[r²SCAN] Sc2Mg2Ni3 (R-3m): wavelength (dip in reflectance) = 420 nm, reflectance (dip in reflectance) = 42 %
[r²SCAN] PtPdMg2 (Cmmm, #65): energy of formation = -0.82 eV per atom
[r²SCAN] ZnPt4Ca2Sb3 (P-4m2, #115): wavelength (dip in reflectance) = 420 nm, reflectance (dip in reflectance) = 36 %
[r2SCAN+rVV10] EuICl (Pnma, #62): volume = 29.5 Å³ per atom
[r²SCAN] Pt12CrMg3 (P4/mmm, #123): nearest neighbours (Cr–Pt) = 2.74 Å, nearest neighbours (Pt–Pt) = 2.74 Å, nearest neighbours (Mg–Pt) = 2.76 Å
[r2SCAN+rVV10] NaLi2CeBi2 (P-3m1): mean electron mass = 2.60 electron masses
[r2SCAN+U] CaMgVF6 (P-31c): gap slope with pressure = 29.3 meV/GPa, calculated gap slope with log volume = -2.29 eV, calculated least direct gap slope with log volume = -2.31 eV, log moment slope with log volume = 0.01, hydrostatic bulk modulus = 78.2 GPa
[r²SCAN] NiCeGe (P63/mmc, #194): log moment slope with log volume = 13.5, hydrostatic bulk modulus = 90.5 GPa
[r²SCAN] SnNbHf (I4mm, #107): mean Bader basin volume (Hf) = 16.9 Å³, mean Bader basin volume (Nb) = 20.2 Å³, mean Bader basin volume (Sn) = 24.1 Å³
[r2SCAN+rVV10] C20H24Cl4N2O4Pd (P-1, #2): mean Bader charge (N) = -1.36 e, mean Bader charge (H) = 0.26 e, mean Bader charge (Pd) = 0.65 e, mean Bader charge (C) = 0.15 e, mean Bader charge (O) = -1.23 e, mean Bader charge (Cl) = -0.57 e
[r²SCAN] Ru4HfSc3 (R-3m, #166): interband ε2 (0.5 eV) = 31, interband ε2 (0.75 eV) = 13, interband ε2 (1 eV) = 4.9, interband ε2 (1.25 eV) = 3.1, interband ε2 (1.5 eV) = 7.1, interband ε2 (2 eV) = 12
[r2SCAN+rVV10] BiY6As4 (Cmcm, #63): mean Bader basin volume (Y) = 18.0 Å³, mean Bader basin volume (Bi) = 47.3 Å³, mean Bader basin volume (As) = 33.9 Å³
[r²SCAN] BaMgPtAg (R3m): reflectance (450 nm) = 41 %, reflectance (550 nm) = 53 %, reflectance (633 nm) = 56 %, reflectance (650 nm) = 56 %
[r²SCAN] Ba6AgAu2 (Pnnm): plasma frequency = 1.68 eV, rms Fermi velocity = 2.92 ×10⁵ m/s, resistivity times mean free path = 54.1 ×10⁻¹⁶ Ω m², lowest plasma frequency = 1.48 eV, highest plasma frequency = 1.85 eV, resistivity times mean free path along best axis = 46.5 ×10⁻¹⁶ Ω m²
[r²SCAN] GaCu6Sc12 (Im-3, #204): field gradient Vzz (Sc) = -1.65 ×10²¹ V/m², field gradient's asymmetry (Sc) = 0.26, quadrupole coupling size (Sc) = 8.77 MHz, highest NQR line (Sc) = 1.87 MHz, field gradient Vzz (Cu) = 7.67 ×10²¹ V/m², field gradient's asymmetry (Cu) = 0.97
[HSE06] UCsCl4 (C2/c, #15): sizes of the largest moments within atomic spheres (U) = 2.59 μB